DFT results

## CoSe2 in Pbcn
r2SCAN meta-GGA results
crystallographic density Dx: 6.92 g/cm3
formation energy with respect to competing phases: 59 meV per atom
cohesive energy per atom: 3.54 eV/atom
electronic density of states at the Fermi level N(EF): 0.31 per eV per atom
measured: CoSe2 (Pa-3): density 7.1618 g/cm³ (300 K)

## C54 TiGe2 in Fddd
DFT-LDA results
crystallographic density Dx: 7.09 g/cm3
formation energy with respect to competing phases: -54 meV per atom
electronic density of states at the Fermi level N(EF): 0.35 per eV per atom
measured: density 6.69 g/cm³ (TiSi2 type, X-ray)

## CORbTa in P4/nmm
r2SCAN meta-GGA results
crystallographic density Dx: 6.95 g/cm3
formation energy with respect to competing phases: 86 meV per atom
cohesive energy per atom: 6.17 eV/atom
electronic density of states at the Fermi level N(EF): 0.09 per eV per atom

## Ba4Sc3TcO12 in Cmmm
r2SCAN meta-GGA results
crystallographic density Dx: 5.75 g/cm3
formation energy with respect to competing phases: -53 meV per atom
cohesive energy per atom: 6.13 eV/atom

## Si4TaW in P6422
r2SCAN meta-GGA results
crystallographic density Dx: 9.54 g/cm3
formation energy with respect to competing phases: 42 meV per atom
cohesive energy per atom: 6.11 eV/atom
electronic density of states at the Fermi level N(EF): 0.22 per eV per atom

## Fe2Ga in Pnma
r2SCAN meta-GGA results
crystallographic density Dx: 8.02 g/cm3
formation energy with respect to competing phases: 20 meV per atom
cohesive energy per atom: 4.16 eV/atom
electronic density of states at the Fermi level N(EF): 0.36 per eV per atom

## SiTe in P63mc
optB86b-vdW results
crystallographic density Dx: 5.04 g/cm3
formation energy with respect to competing phases: 58 meV per atom
electronic density of states at the Fermi level N(EF): 0.08 per eV per atom

## AgCs2TaTe4 in Fddd
r2SCAN+rVV10 results
crystallographic density Dx: 5.50 g/cm3
cohesive energy per atom: 3.68 eV/atom

## CoNi16O32Si7 in Cm
r2SCAN+U results
crystallographic density Dx: 5.01 g/cm3
formation energy with respect to competing phases: 30 meV per atom

## AuN2Pa in R-3m
r2SCAN meta-GGA results
crystallographic density Dx: 11.09 g/cm3
formation energy with respect to competing phases: 149 meV per atom
cohesive energy per atom: 5.95 eV/atom

## NbO5P in P4/n
r2SCAN meta-GGA results
crystallographic density Dx: 4.00 g/cm3
formation energy with respect to competing phases: -37 meV per atom
cohesive energy per atom: 6.12 eV/atom

## Ag3HgO12Ru4 in R3
r2SCAN meta-GGA results
crystallographic density Dx: 7.25 g/cm3
formation energy with respect to competing phases: 42 meV per atom
cohesive energy per atom: 4.20 eV/atom
electronic density of states at the Fermi level N(EF): 0.34 per eV per atom